Simulation summary

We ran r2SCAN on LiCa3Y4Ir16 in P-43m, no. 215 and found that its net spin moment is 0.0 Bohr magnetons per atom.
We ran r2SCAN+rVV10 on BiMgCdAlTe2 in P3m1, no. 156 and found that its net spin moment is 0.0 Bohr magnetons per atom.
We ran r2SCAN on Nd2BeO4 in Pna21, no. 33 (remark: 4f moments left out) and found that its net spin moment is 0.0 Bohr magnetons per atom.
We ran r2SCAN+rVV10 on HfAu2 in I4/mmm, no. 139 (remark: the magnetic order is undecided) and found that its net spin moment is 0.1 Bohr magnetons per atom.
When full-Heusler Li2TlBi is calculated with r2SCAN, the net spin moment is 0.0 Bohr magnetons per atom.
We ran r2SCAN on Al2O3 (aluminum(III) oxide) in Pbcn, no. 60 and found that its net spin moment is 0.0 Bohr magnetons per atom.
We ran r2SCANh on SrLaNiO4 in I4mm, no. 107 (remark: the magnetic order is undecided) and found that its net spin moment is 0.0 Bohr magnetons per atom.
We ran r2SCAN+U on Nb3V5O20 in P4 and found that its net spin moment is 0.0 Bohr magnetons per atom.
When LiCdSb in F-43m, no. 216 is calculated with r2SCAN+rVV10, the net spin moment is 0.0 Bohr magnetons per atom.
We ran r2SCAN on CaMn2N2 in P-3m1, no. 164 and found that its net spin moment is 0.0 Bohr magnetons per atom.
When cubic yttrium sesquioxide in Ia-3, no. 206 is calculated with r2SCAN, the net spin moment is 0.0 Bohr magnetons per atom.
When MgGa2Se2S2 in C2 is calculated with r2SCAN, the net spin moment is 0.0 Bohr magnetons per atom.
We ran r2SCAN on Ge7Si in P-43m, no. 215 and found that its net spin moment is 0.0 Bohr magnetons per atom.
When MgZr3O in Cmcm is calculated with r2SCAN, the net spin moment is 0.0 Bohr magnetons per atom.
When BeSiS3 in P42/mnm is calculated with r2SCAN+rVV10, the net spin moment is 0.0 Bohr magnetons per atom.
When Cu2GaAlTe4 in I-4, no. 82 is calculated with r2SCAN+rVV10, the net spin moment is 0.0 Bohr magnetons per atom.
We ran r2SCAN+rVV10 on TiTe2 in R3m and found that its net spin moment is 0.0 Bohr magnetons per atom.
When Na2MnTiS4 in P2/m, no. 10 is calculated with r2SCAN (remark: the magnetic order is undecided), the net spin moment is 0.6 Bohr magnetons per atom.
We ran r2SCANh on SrWON2 in Pc and found that its net spin moment is 0.0 Bohr magnetons per atom.
When CsLiBe2I3Cl3 in P1, no. 1 is calculated with r2SCAN+rVV10, the net spin moment is 0.0 Bohr magnetons per atom.
When NaYSnTe3 in C2/m is calculated with r2SCAN+rVV10, the net spin moment is 0.0 Bohr magnetons per atom.
We ran r2SCAN+U on TmCuO2 in R-3m, no. 166 (remark: 4f moments left out) and found that its net spin moment is 0.0 Bohr magnetons per atom.
When Ag3Sn in P63/mmc, no. 194 is calculated with r2SCAN, the net spin moment is 0.0 Bohr magnetons per atom.
When Na2BeSi5 in I-42d, no. 122 is calculated with r2SCAN, the net spin moment is 0.0 Bohr magnetons per atom.
When Cu2ZnAl in P4/mmm, no. 123 is calculated with r2SCAN, the net spin moment is 0.0 Bohr magnetons per atom.
We ran r2SCAN+rVV10 on BiSeCl in Pnma and found that its net spin moment is 0.0 Bohr magnetons per atom.
We ran r2SCAN on Sc2Ti3O9 in Cc, no. 9 and found that its net spin moment is 0.0 Bohr magnetons per atom.
When ThRhPd2 in P4/mmm, no. 123 is calculated with r2SCAN+rVV10, the net spin moment is 0.0 Bohr magnetons per atom.
We ran HSE06 on Be2AlAsSe2 in Cmc21, no. 36 and found that its net spin moment is 0.0 Bohr magnetons per atom.
When ScAg8As in Cmcm, no. 63 is calculated with r2SCAN, the net spin moment is 0.0 Bohr magnetons per atom.
We ran r2SCAN on Li5MgHf18N24 in Cmmm, no. 65 and found that its net spin moment is 0.0 Bohr magnetons per atom.
When Be3AlPSe3 in R3m, no. 160 is calculated with HSE06, the net spin moment is 0.0 Bohr magnetons per atom.